[rMGGAC] caesium hexachloroantimonate (CsSbCl6) (#166): calculated smallest direct gap = 2.879 eV
[r²SCANh] PbMgP2 (#122), uniaxially strained by +1.6% along [001]: calculated smallest direct gap = 1.204 eV, median energy of the optical transitions = 3.789 eV
[r²SCAN] ZnBeTe2 (#6): calculated smallest direct gap = 2.321 eV
[HSE06+D3(BJ)] C2Cl6Br5SeTa (#36): calculated smallest direct gap = 2.849 eV